At the band alignment in G0W0 (on r2SCAN's bands) level, the (0001) surface of Bi<sub>2</sub>GeS<sub>4</sub> (R-3m, #166) shows an ionisation energy by G0W0 of 6.47 eV, an electron affinity by G0W0 of 5.35 eV, a barrier for holes from CdTe by G0W0 at the most stable face of 0.18 eV, a limiting barrier from CdTe by G0W0 of -0.87 eV and a barrier for electrons from CdTe by G0W0 at the most stable face of -0.87 eV.
According to r2SCANh, ReSn8Pt7S8 (P1, #1) has a density of 9.81 g/cm³ and an energy above competing phases of 92 meV/atom.
At the r2SCAN+rVV10 level, Hg<sub>7</sub>In<sub>32</sub>WSe<sub>24</sub> (P1, #1) (remark: the magnetic order is undecided) shows a largest atomic moment of 0.35 μB, a magnetisation of 0.00 T, a size of the spin polarisation at Fermi level of 0.00 % and a lead of parallel spins over the best other order of -3 meV per magnetic atom.
At the HSE06 level, Sc<sub>2</sub>O<sub>2</sub>(SO<sub>3</sub>) (P2<sub>1</sub>/c, #14) shows a calculated band gap of 5.9 eV.
At the r2SCAN+rVV10 level, the (110) surface of AgMg<sub>2</sub>AlTe<sub>4</sub> (I-42m, #121) shows a surface energy of 0.5 J/m².
According to r2SCAN, ZrTiZn2 (P4/mmm) has a shear modulus of 57 GPa and a Young's modulus of 148 GPa.
According to r2SCAN+U, FeO (Immm, #71) (remark: the magnetic order is undecided) has a magnetic moment of 0.0 μB per atom.
According to r2SCAN+rVV10, Ba<sub>5</sub>Al<sub>2</sub>Sb<sub>6</sub> (Pbam, #55) has a density of 5.11 g/cm³, an energy above competing phases of 34 meV/atom and a cohesive energy of 3.74 eV/atom.
At the r2SCAN level, ThAu<sub>2</sub> (P6/mmm, #191) shows an elongation of the equilibrium shape of 1, a flatness of the equilibrium shape of 1.342, a share of the equilibrium shape on its main form of face of 48 %, a mean surface energy of the equilibrium shape of 1.23 J/m², a formation energy of a 5 nm particle of -0.556 eV per atom and a sphericity of the equilibrium shape of 0.94.
At the r2SCAN level, the (01-15) surface of MgSnO3 (R3c) (remark: may be polar) shows a surface energy of 1.9 J/m².
At the r2SCAN level, CuHg<sub>2</sub>GaS<sub>4</sub> (Pmn2<sub>1</sub>, #31) shows a magnetic moment of 0.0 μB per atom.
According to r2SCAN, L21 Au<sub>2</sub>HfIn has a density of 14.93 g/cm³, an energy above competing phases of 66 meV/atom, a cohesive energy of 4.34 eV/atom and a states at Fermi level of 0.27 per eV per atom.
At the r2SCAN+rVV10 level, the (001) surface of Sb<sub>4</sub>As<sub>3</sub>Te (Pm, #6) shows a surface energy of 0.3 J/m².
At the HSE06 level, GaVO<sub>4</sub> (I-4, #82) shows a calculated least direct gap of 5.25 eV.
At the r2SCAN level, the (102) surface of TaVW (P4/nmm, #129) shows a work function of 4.6 eV.
According to r2SCAN, without spin-orbit coupling, over all directions, Ra<sub>2</sub>Y<sub>2</sub>O<sub>5</sub> (Pbam, #55) has an electron effective mass of 0.47 electron masses.